Computed values

Crystal; Symmetry; Case; Method; Remark; Result
CuKSe; P6₃/mmc, no. 194; for T = 300 K; r²SCAN; -; "lattice thermal conductivity within one 100 nm grain (a) 2.5 W/(m K); lattice thermal conductivity within one 100 nm grain (b) 2.5 W/(m K); lattice thermal conductivity within one 100 nm grain (c) 1.1 W/(m K)"
RbEuSiS4; P212121; -; r2SCAN+rVV10; -; "rms displacement along one axis at 298 K (Rb) 0.165 Å; rms displacement along one axis at 298 K (Eu) 0.110 Å; rms displacement along one axis at 298 K (Si) 0.106 Å; rms displacement along one axis at 298 K (S) 0.120 Å"
zinc hydroxyfluoride (Zn(OH)F); Pnma, no. 62; -; r²SCAN; -; "electron Frohlich coupling 2.43; electron polaron binding 140 meV; electron polaron mass 0.66 m_e; hole Frohlich coupling 6.00; mean longitudinal polar phonon 56 meV"
GeI₂La₂; P3̄m1, no. 164; free holes; r2SCAN+SOC; The undoped crystal's own electrons and holes change the coefficient by 10 μV/K or more up to 10¹⁹ per cm³ at 600 K and up to 10²⁰ at 900 K, and the second set's often at heavier doping and lower temperature too. Those values, of which some even have their sign reversed, hang on the gap, and on giving electrons and holes the same relaxation time. r2SCAN usually makes a gap too narrow. HSE06 gives these bands a gap of 0.55 eV; "highest power factor over relaxation time (300 K) 35 ×10¹⁰ W/(m K² s); highest power factor over relaxation time (600 K) 48 ×10¹⁰ W/(m K² s); highest power factor over relaxation time (900 K) 49 ×10¹⁰ W/(m K² s)"
Ba₆Se₄Te; Cmcm, no. 63; for T = 300 K; r2SCAN+rVV10; "metallic, and in good metals electrons carry most of the heat; the lattice part leaves out scattering by electrons, so may be too high"; "lattice thermal conductivity 1.6 W/(m K); isotopically pure lattice thermal conductivity 1.6 W/(m K); lattice thermal conductivity in 100 nm grains 1.2 W/(m K); lattice thermal diffusivity 1.5 mm²/s; isochoric heat capacity 1.05 MJ/(m³ K); heat capacity weighted anharmonic linewidth percent of frequency 1.4"
monoclinic lithium metatitanate; -; n-type conduction; r2SCAN+SOC; -; "Seebeck coefficient at 300 K (doping 1e+18 per cm³) -666 μV/K; Seebeck coefficient at 300 K (doping 1e+19 per cm³) -468 μV/K; Seebeck coefficient at 300 K (doping 1e+20 per cm³) -275 μV/K; Seebeck coefficient at 300 K (doping 1e+21 per cm³) -107 μV/K"
MgMoO₄·H₂O; P1̄, no. 2; -; r²SCAN; -; "vibrational free energy (50 K) 126 meV/atom; vibrational free energy (100 K) 124 meV/atom; vibrational free energy (200 K) 116 meV/atom; vibrational free energy (298 K) 102 meV/atom; vibrational free energy (600 K) 26 meV/atom; vibrational free energy (1000 K) -123 meV/atom"
skutterudite cobalt triarsenide; Im3̄, no. 204; -; r2SCAN+SOC; The undoped crystal's own electrons and holes change the coefficient by 10 μV/K or more up to 10¹⁹ per cm³ at 600 K and up to 10¹⁹ at 900 K, and the second set's often at heavier doping and lower temperature too. Those values hang on the gap, and on giving electrons and holes the same relaxation time. r2SCAN usually makes a gap too narrow. HSE06 gives these bands a gap of 0.58 eV; "undoped carriers of each sign (300 K) 2.4e+17 per cm³; undoped carriers of each sign (600 K) 4.4e+18 per cm³; undoped carriers of each sign (900 K) 1.6e+19 per cm³"
MoS₈V₃; Cm, no. 8; -; r2SCAN+rVV10; -; "vibrational free energy (50 K) 52 meV/atom; vibrational free energy (100 K) 50 meV/atom; vibrational free energy (200 K) 40 meV/atom; vibrational free energy (298 K) 22 meV/atom; vibrational free energy (600 K) -74 meV/atom; vibrational free energy (1000 K) -258 meV/atom"
Ba2MgSnS5; Cmc21; -; r2SCAN+rVV10 and r2SCAN; -; "largest longitudinal e 0.43 C/m²; largest longitudinal d 9.8 pC/N; largest shear d 21.3 pC/N; size of hydrostatic d 4.0 pC/N; largest longitudinal g 82.0 mV m/N; largest thickness coupling k2 1.8 %"
Ag2BeSnTe4; I-42m; at 300 K; r2SCAN+rVV10; -; "lattice thermal conductivity (a) 2.2 W/(m K); lattice thermal conductivity (b) 2.2 W/(m K); lattice thermal conductivity (c) 1.5 W/(m K)"
AgBi2RuO6; R3; at 300 K; r²SCAN; -; "median free path (heat carriers) 10 nm; median speed (heat carriers) 1.7 km/s; median lifetime (heat carriers) 4.3 ps"
Ag₂BaF₂SrTe₂; P4mm, no. 99; -; r²SCAN; -; "vibrational free energy (50 K) 21 meV/atom; vibrational free energy (100 K) 14 meV/atom; vibrational free energy (200 K) -14 meV/atom; vibrational free energy (298 K) -54 meV/atom; vibrational free energy (600 K) -219 meV/atom; vibrational free energy (1000 K) -497 meV/atom"
BaMg2P2; P-3m1; holes; r2SCAN+SOC; -; "highest power factor over relaxation time (300 K) 17 ×10¹⁰ W/(m K² s); highest power factor over relaxation time (600 K) 51 ×10¹⁰ W/(m K² s); highest power factor over relaxation time (900 K) 89 ×10¹⁰ W/(m K² s)"
InTeCl; P21/c; -; r2SCAN and r2SCAN+rVV10; -; "electronic permittivity 5.92; ionic permittivity 7.21; refractive index 2.43; birefringence 0.248; reflectance below the gap 0.174; electronic polarisability 13.8 Å³ per formula unit"
AsGa₂Sb; I4̄2d, no. 122; -; r2SCAN+rVV10; -; "rms displacement at 298 K (Ga, c) 0.099 Å; rms displacement at 298 K (Ga, perpendicular to c) 0.100 Å; rms displacement at 298 K (Sb, c) 0.093 Å; rms displacement at 298 K (Sb, perpendicular to c) 0.092 Å; rms displacement at 298 K (As, c) 0.089 Å; rms displacement at 298 K (As, perpendicular to c) 0.091 Å"
cerium(III) bromide (CeBr₃); P6₃/m, no. 176; -; r2SCAN+U and HSE06; -; highest polar longitudinal frequency 191 cm-1
Ba2HfZrN4; P4mm; at 300 K; r²SCAN; -; "lattice thermal conductivity (a) 6.1 W/(m K); lattice thermal conductivity (b) 6.1 W/(m K); lattice thermal conductivity (c) 3.6 W/(m K)"
rubidium tetrabromoaurate (RbAuBr₄); P2₁/c, no. 14; -; r2SCAN+rVV10; -; "highest phonon frequency 253 cm-1; highest longitudinal phonon frequency at gamma 251 cm-1; mean phonon frequency 102 cm-1; Debye temperature of the mean phonon frequency 197 K; widest phonon gap 57 cm-1; zero point energy 19.1 meV/atom"
AgCaO₄V; Pnma, no. 62; free holes; r2SCAN+SOC; -; "highest power factor over relaxation time (300 K) 22 ×10¹⁰ W/(m K² s); highest power factor over relaxation time (600 K) 39 ×10¹⁰ W/(m K² s); highest power factor over relaxation time (900 K) 45 ×10¹⁰ W/(m K² s)"
O₄RhScZn; Imma, no. 74; -; r²SCAN; -; "energy above hull 5 meV/atom; cohesive energy 5.36 eV/atom; density 5.81 g/cm³"
BeSnP2; I-42d; -; r²SCAN; -; "highest phonon frequency 590 cm-1; highest longitudinal phonon frequency at gamma 590 cm-1; mean phonon frequency 305 cm-1; Debye temperature of the mean phonon frequency 586 K; widest phonon gap 122 cm-1; zero point energy 56.8 meV/atom"
Mg₄NaO₁₂V₃; I4̄2d, no. 122; -; r²SCAN; signs depend on the cell's orientation; second-harmonic coefficient (d14) -1.08 pm/V
Ca₃CuIrO₆; C2/c, no. 15; -; r²SCAN; -; "rms displacement along one axis at 298 K (Ca) 0.082 Å; rms displacement along one axis at 298 K (Cu) 0.081 Å; rms displacement along one axis at 298 K (Ir) 0.058 Å; rms displacement along one axis at 298 K (O) 0.091 Å"